Calculated properties

Calculations on Si<sub>i</sub> in monoclinic gallium(III) oxide (defects of charge +4 at 1×10²⁰ cm⁻³, no scattering by free electrons or holes, mean over crystal directions) with HSE06 (partly with r2SCAN force constants) + T-matrix and Boltzmann transport (remark: the same calculation in r2SCAN missed its lab check on dopants that give free carriers; the defect's scattering is probably a little low; rough, as a distortion around the defect is nearly unstable) yield a phonon thermal conductivity at 200 K of 10.9 W/m·K, a phonon thermal conductivity at 400 K of 6.86 W/m·K and a phonon thermal conductivity at 600 K of 5.19 W/m·K.